Computed values

We ran PET-OMat-S+D3(BJ) (machine-learned potential) on YSc2N3 in C2/m (+3% biaxial strain in the (100) plane, other dimensions held) and found that its energy relative to the unstrained cell is 30.23 meV/atom and its mean in-plane stress, positive in tension is 12.36 GPa. We ran PBE0@PBE on Sn3GeO4 in Cm and found that its theoretical band gap is 2.8 eV. We ran PET-OMat-S (machine-learned potential) on ordered PdGe0.25Si0.75 in Pm and found that its formation energy is -0.5 eV/atom. We ran rev-vdW-DF2 on MgPbO2 in P4/nmm and found that its hole mass (harmonic mean over directions) is 1.074 m_e.